r2SCAN run on PbTiO4 in I4_1md, No. 109 finished: in-plane (ab) electron effective mass = 0.65 m_0, m_e*[001] = 0.32 m_0
r²SCAN+U+rVV10 run on RbMgMnBr5 in C2/c, No. 15 finished: m_e*[001] = 0.46 m_0, effective mass of electrons normal to the (100) plane = 0.63 m_0, electron effective mass along b = 0.73 m_0
r²SCAN+rVV10 run on Cs2HgTiS4 in Fddd, No. 70 finished: a-axis electron effective mass = 6.1 m_0, electron effective mass along b = 13 m_0, m_e*[001] = 17 m_0
r²SCAN+rVV10 run on C10H4Cl2N2S in P-1 finished: electron effective mass m* along a direction tilted 21° from the reciprocal axis b* = 1.2 m_0, a-axis electron effective mass = 7.7 m_0
r²SCAN+U run on FePtSbO6 in P-31c, No. 163 finished: in-plane (ab) electron effective mass = 6.5 m_0, m_e*[001] = 8.7 m_0
r²SCAN+rVV10 run on YH2Cl in R-3m, No. 166 finished: in-plane (ab) electron effective mass = 0.84 m_0, m_e*[001] = 2.0 m_0
r²SCAN+rVV10 run on Rb3NaPu2Se6 in C2/m finished: electron effective mass along b = 9.2 m_0, a-axis electron effective mass = 26 m_0
r²SCAN+rVV10 run on CuInF6 in C2/m, No. 12 finished: a-axis electron effective mass = 6.0 m_0
r2SCAN run on HfZr2Ni4Bi2Sb2 in I-42m, No. 121 finished: in-plane (ab) electron effective mass = 0.34 m_0, m_e*[001] = 0.92 m_0
r2SCAN run on K3Ta2AsS11 in Cc, No. 9 finished: effective mass m_n* for electrons 10° away from [10−1] = 0.96 m_0, effective mass m_n* for electrons 13° away from [101] = 3.4 m_0, electron effective mass along b = 10 m_0
r2SCAN run on Ca(OH)F in Pmn2_1, No. 31 finished: a-axis electron effective mass = 0.53 m_0, m_e*[001] = 0.54 m_0, electron effective mass along b = 0.56 m_0
r²SCAN+rVV10 run on C8H22I4N2Pb in P2_1/c, No. 14 finished: electron effective mass along b = 0.30 m_0, m_e*[001] = 0.32 m_0
r²SCAN+U run on Ni17O4(AsO6)2(AsO4)4 in P2/m finished: effective mass m_n* for electrons 16° away from [101] = 0.41 m_0, electron effective mass along b = 0.42 m_0, effective mass m_n* for electrons 13° away from [10−1] = 0.43 m_0
r²SCAN+rVV10 run on AlSiSe in R-3m, No. 166 finished: in-plane (ab) electron effective mass = 0.57 m_0, m_e*[001] = 0.69 m_0
r2SCAN run on BaMnPtO6 in P312, No. 149 finished: in-plane (ab) electron effective mass = 1.3 m_0
r²SCAN+U run on Ba3Fe2RhO9 in P6_3mc, No. 186 finished: in-plane (ab) electron effective mass = 2.0 m_0, m_e*[001] = 9.4 m_0
r2SCAN run on Li3Tm2ScSe6 in C2/m, No. 12 finished: electron effective mass along b = 0.46 m_0, electron effective mass at 9° from the a axis = 0.51 m_0, electron effective mass m_e* at 9° from the (001) normal = 0.71 m_0
r2SCAN run on RbClO2 in Cmcm, No. 63 finished: a-axis electron effective mass = 0.76 m_0, electron effective mass along b = 1.2 m_0, m_e*[001] = 5.7 m_0
r²SCAN+rVV10 run on RbTlGa2Cl8 in R-3, No. 148 finished: in-plane (ab) electron effective mass = 0.68 m_0, m_e*[001] = 2.4 m_0
r2SCAN run on K3WO3F3 in R3, No. 146 finished: in-plane (ab) electron effective mass = 3.0 m_0, m_e*[001] = 7.0 m_0
r²SCAN+rVV10 run on Pb3GeBr8 in R-3m, No. 166 finished: in-plane (ab) electron effective mass = 0.37 m_0
r2SCAN run on YMoN3 in P21/m finished: electron effective mass along b = 0.43 m_0, effective mass m_n* for electrons 6° away from [10−1] = 0.68 m_0, effective mass m_n* for electrons 13° away from [101] = 1.4 m_0
r²SCAN+rVV10 run on Cs3ScPu2Se6 in C2/m, No. 12 finished: a-axis electron effective mass = 13 m_0, electron effective mass along b = 16 m_0
r²SCAN+rVV10 run on TlNdSe2 in R-3m, No. 166 finished: in-plane (ab) electron effective mass = 0.50 m_0, m_e*[001] = 4.2 m_0
r²SCAN+U run on ZnMn2SnO6 in R3, No. 146 finished: in-plane (ab) electron effective mass = 1.3 m_0, m_e*[001] = 0.96 m_0
r²SCAN+rVV10 run on SrHI in P4/nmm, No. 129 finished: in-plane (ab) electron effective mass = 0.51 m_0, m_e*[001] = 0.36 m_0
r2SCAN run on KNb3O8 in Cmcm finished: a-axis electron effective mass = 0.60 m_0, m_e*[001] = 0.91 m_0
r²SCAN+rVV10 run on C29H29NO8S2 in P1, No. 1 finished: effective mass m_n* for electrons 25° away from [1−1−1] = 17 m_0
r²SCAN+U+rVV10 run on Tl2CoCl4 in P2_1/m, No. 11 finished: effective mass m_n* for electrons 14° away from [10−1] = 8.0 m_0, effective mass m_n* for electrons 6° away from [101] = 26 m_0, electron effective mass along b = 28 m_0
r²SCAN+rVV10 run on CeAuBr6 in C2/m, No. 12 finished: electron mass 3° off the c-axis = 1.8 m_0, electron effective mass along b = 3.2 m_0
r2SCAN run on Cs3Ir2O6 in R-3, No. 148 finished: m_e*[001] = 2.5 m_0
r²SCAN+U run on Mg14FeVO16 in Pmmm, No. 47 finished: electron effective mass along b = 3.8 m_0, a-axis electron effective mass = 18 m_0, m_e*[001] = 18 m_0